{"formula": "Ru(0001), with a quarter layer of O in hcp hollows (2×2)", "case": "N atom (bonded to 2 C and Zr; one of 2 alike) of intact adsorbed ZrCp(NMe2)3, coverage 0.99 per nm²", "xc": "r2SCAN ΔSCF on r2SCAN+rVV10 geometries", "remark": "its lab check passed, but had no case like this; the hole is probably overscreened in this small cell", "N 1s BE (vs. EF, one-point calibration to experiment) [eV]": 397.63}
{"formula": "silanol-terminated SiO2 (α-cristobalite, (101) face) with 4.9 single ≡Si–OH sites per nm²", "case": "N atom (in C10H23MoN3; bonded to C and Mo; accepting an H bond from O; one of 2 alike) of the adsorbed product of the step O-Mo(NtBu)2(NMe2)* + O → O-Mo(NtBu)2(NMeCH2)* + OH (earlier: Mo(NtBu)2(NMe2)2 binds at O-H and loses NMe2 as HNMe2), surface coverage 0.61 nm⁻²", "xc": "HSE06 ΔSCF on r2SCAN+rVV10 geometries", "remark": "its lab check passed, but had no case like this; the product may have lower forms", "N 1s core-level binding energy (CLBE, from the surface's pre-adsorption vacuum level, aligned to one measured peak) [eV]": 402.65}